{"formula": "CuZr4", "sg": "C2/m", "case": "at the lattice parameters of Zr4Ag", "xc": "r2SCAN meta-GGA", "density of electronic states g(E) within roughly 0.2 eV on either side of the Fermi level [states/eV per atom]": 1.119}
{"formula": "Cu5Al2", "sg": "I4/mmm", "case": "at 2.5 GPa", "xc": "DFT-LDA", "density of electronic states g(E) within roughly 0.2 eV on either side of the Fermi level [states/eV per atom]": 0.258}
{"formula": "In2GeF6", "sg": "C2/m", "case": "at the lattice parameters of In2TiF6", "xc": "DFT (PBEsol)", "onset energy of strong light absorption (abs. coeff. 10/μm) [eV]": 2.866, "R at 589 nm [%]": 13.54, "real part of the complex refractive index at 589 nm": 2.164, "optical extinction coefficient at a wavelength of 589 nm": 0.000, "real part of the complex refractive index at 193 nm": 1.495, "optical extinction coefficient at a wavelength of 193 nm": 0.756}
{"formula": "AlFeOsTi", "sg": "F-43m", "xc": "r2SCAN meta-GGA", "density of electronic states g(E) within roughly 0.2 eV on either side of the Fermi level [states/eV per atom]": 0.662, "Fermi-surface average of v_F [10⁵ m/s]": 2.649, "electron spin polarization in an energy window around E_F [%]": -86.47, "Voigt–Reuss–Hill shear modulus [GPa]": 83.83, "polycrystalline Young's modulus (Hill) [GPa]": 221.5, "stiffness matrix element C11 [GPa]": 297.5}
{"formula": "O1-NiO2", "sg": "P-3m1", "case": "uniaxial strain ε = +1.6% along [1-100]", "xc": "PBEsol0", "calculated band gap E_g [eV]": 3.32}
{"formula": "Ru4PtCu3Al8", "sg": "Amm2", "xc": "DFT (PBEsol)", "calculated band gap E_g [eV]": 0.00}
{"formula": "Hf4Si2CO", "sg": "P-3m1", "xc": "SevenNet-0 (machine-learned potential)", "remark": "doubtful: it relaxed to a cell whose proportions differ from the given one's by over 8%", "heat of formation [eV per atom]": -1.14}
{"formula": "C6H6S6", "sg": "P21/c", "case": "at p = 1.5 GPa", "xc": "DFT-LDA", "calculated smallest valence-to-conduction band gap at the same k-point [eV]": 2.149}
{"formula": "TaCr2MnO8", "sg": "Cm", "xc": "HSE03", "net spin moment [μ_B/atom]": 0.67}
{"formula": "SnAg4", "sg": "C2/m", "xc": "HSE06 hybrid DFT", "wavenumber of the lowest-lying optical phonon at the Brillouin zone centre (negative if imaginary) [cm-1]": 72.25}
{"formula": "Ga6Pt2Mo2Nb", "sg": "Cm", "xc": "DFT (PBEsol)", "heat of formation [eV per atom]": -0.25}
{"formula": "TaWMo4RuIr", "sg": "Pmm2", "xc": "DFT (PBEsol)", "volume per atom [Å3/atom]": 15.3}
{"formula": "Kr", "sg": "Fm-3m", "xc": "SCAN+rVV10", "volume per atom [Å3/atom]": 42.5}
{"formula": "Bi2CuAgO2Se2", "sg": "P-4m2", "xc": "LAK", "volume per atom [Å3/atom]": 19.5}
{"formula": "IrW4MoTa6", "sg": "Imm2", "xc": "HSE06 hybrid DFT", "density of electronic states g(E) within roughly 0.4 eV on either side of the Fermi level [states/eV per atom]": 0.422}
{"formula": "ZrSc2Pt3In3", "sg": "Amm2", "xc": "PET-OMAD-S (machine-learned potential)", "remark": "without LO-TO splitting", "highest phonon wavenumber at q = 0 (without LO–TO splitting) [cm-1]": 220}